Calculated properties

oxygen vacancy with incorporated nitrogen near the interface between amorphous Al2O3 and the amorphous InGaZnO4 beneath it, z = 1.2 Å into amorphous Al2O3, with z = 0 at interface 1 by HSE06 (remark: one site in one model; a metastable level; includes a wider rearrangement of the stack; an unsure charge correction; this method missed its lab check) => Fermi level above the amorphous InGaZnO4 VBM at which charge states +4 and +3 have equal formation energy 1.47 eV